crystal, symmetry, method, result
CaMg2As2, P-3m1, HSE06, calculated band-gap energy 1.9 eV
LaPt2Sn, P63/mmc, r2SCAN, cell volume per atom 22 A^3/atom
NiH3AsO6, P63, r²SCAN+rVV10, cell volume per atom 8 A^3/atom
RbPt2S2, P-6m2, HSEsol, calculated band-gap energy 2.1 eV
FeS2O7, C2, PBEsol+U+V (U and V by linear response), largest magnetic moment on any atom calculated with PBEsol+U+V 3.48 μB
ordered LuI1.5Cl1.5, R32, r²SCAN+rVV10, average sound velocity v_m 0.91 km s⁻¹; max. P-wave velocity V_P over all directions 1.91 km s⁻¹; min. single-crystal sound speed (all directions) 0.53 km s⁻¹; Z_ac (polycrystalline) 6.4 MRayl; minimum lattice thermal conductivity at 300 K (Cahill model) 0.15 W/(m K)
VTcBr6, P42/m, a test of r²SCAN+U+rVV10's magnetic order (no splitting calculated), HSE06 mean altermagnetic band splitting 0.000 eV
CaMgAu5, I-4m2, r2SCAN, E_form -0.6 eV atom⁻¹
CeCoGe2, Cmcm, r2SCAN, net magnetization 0.0 Bohr magnetons per atom
HfReC2, P63/mmc, PBE, E_form -0.2 eV atom⁻¹
RbKHgS2, P4/nmm, r2SCAN, net magnetization 0.0 Bohr magnetons per atom
Rb2CrH5, P4/mmm, r2SCAN, density ρ 2.62 g/cm3; cohesive energy (E_coh) 2.32 eV atom⁻¹